Simulation summary

Q: What does HSE06 hybrid DFT give for ordered BeMgSe0.5Te1.5 (space group P-4m2)?
A: The conduction-band effective mass is 0.32 m_e.

Task: estimate the r2SCAN meta-GGA result for K2LuTlI6 (space group R3).
Answer: conduction-band effective mass 0.71 m_e

Task: estimate the SOGGA11 result for Hf3S4Se2 (space group P3m1).
Answer: conduction-band effective mass 0.57 m_e

Q: What does rMS-RPBEl give for K2CdGeS4 (space group I-4)?
A: The conduction-band effective mass is 0.45 m_e.

Q: What does r2SCAN meta-GGA give for RaS2 (space group C2/c) (remark: doubtful)?
A: The conduction-band effective mass is 0.51 m_e.

Q: What does rVV10 give for ordered AuAlSe1.5S0.5 (space group Pm)?
A: The conduction-band effective mass is 0.40 m_e.

Task: estimate the optB86b-vdW result for BaZn3O4 (space group Cmmm) (remark: doubtful: the gap is so narrow that the bands may be inverted).
Answer: conduction-band effective mass 0.32 m_e

Task: estimate the r²SCAN-L result for Sr4GeTeI2 (space group P2/m).
Answer: conduction-band effective mass 0.38 m_e

Task: estimate the r2SCAN meta-GGA result for Ca2ZnAs2 (space group Cmc2_1).
Answer: conduction-band effective mass 0.33 m_e

Task: estimate the HSE06 hybrid DFT result for BaAg2SiSe4 (space group I222).
Answer: conduction-band effective mass 0.20 m_e

Q: What does r²SCAN+D3(BJ) give for ordered Cs0.25Rb0.5Li0.25F (space group Imm2)?
A: The conduction-band effective mass is 0.51 m_e.

Task: estimate the DFT-LDA result for SnBiO2Br (space group I4mm).
Answer: conduction-band effective mass 0.24 m_e

Task: estimate the r2SCAN meta-GGA result for Al4BSb5 (space group Imm2) (remark: doubtful).
Answer: conduction-band effective mass 0.19 m_e

Task: estimate the r2SCAN meta-GGA result for ordered Mg0.5Cd0.25Zn0.25O (space group I-42m).
Answer: conduction-band effective mass 0.27 m_e

Q: What does r²SCAN+rVV10 give for SrMgO2 (space group P4/nmm)?
A: The conduction-band effective mass is 0.55 m_e.

Q: What does r2SCAN meta-GGA give for KBiSe2 (space group R3m)?
A: The conduction-band effective mass is 0.20 m_e.